DFT results

Formula, Case, Method, Remark, Ionisation energy [eV]
In2Ga2SSe3, "sheet, -0.75% biaxial strain in its plane", PBE, doubtful, 6.00
MoTe4Br, sheet, HSE06@PBE, -, 5.35
Cl6CrV, "2D slab, uniaxially strained in-plane by -0.5%, normal to a shortest lattice vector", PBEsol, -, 5.78
Se2Zr, 2D slab, PBEsol, -, 5.52
Sb2SeTe2, "2D slab, strained +0.8% along both in-plane axes", PBEsol, doubtful, 5.00
S2W, 2D slab, PBEsol, -, 5.76
WSeTe, "sheet, +4.8% biaxial strain in its plane", r²SCAN, doubtful, 5.38
PtSe2, "2D slab, with the lattice vectors of PtS2", r²SCAN, -, 5.50
Sb2SnTe4, "2D slab, strained +3% along both in-plane axes", revPBE+D3, "doubtful: the k-points may have missed a band edge, or a crossing of bands", 4.86
GaP, sheet, LDA, -, 5.54
GaIn5Se6, "2D slab, strained +3% along both in-plane axes", BLYP, -, 5.55
Bi3SbSe6, "2D slab, uniaxially strained in-plane by -1%, normal to a shortest lattice vector", rSCAN, doubtful, 6.02
CdI2, sheet, r²SCAN, -, 6.69
Al2SeS, sheet, PBEsol, doubtful, 6.03
FePTe3, sheet, rSCAN, -, 5.14
WMoSe4, sheet, PBEsol, -, 5.27